Simulation summary

1. a-Al$_{2}$O$_{3}$/a-InGaZnO$_{4}$ interface with a nearby oxygen vacancy, 5.1 Å into the amorphous Al2O3 from interface 1, total charge 0, reaction: the O vacancy + H2 → 2 H on its cations: HISS (remark: one path at one site in one model; not checked against measurements) energy of the final state relative to the neutral site alone and H2 in the gas -0.37 eV
2. organosilicate glass (SiCOH) with two methyl groups to three Si (modelled as Si27C18O45H54), one NO molecule: r2SCAN+rVV10 (remark: not checked against measurements; the glass is a bond-switching model; the search can miss sites where the gas takes an electron or reacts; in some cells a structure isn't fully relaxed) solution energy at the lowest site (from the free gas, negative if bound, median over 5 cells) -0.31 eV, solution energy at the lowest site with zero-point energy (from the free gas, negative if bound, median over 5 cells) -0.28 eV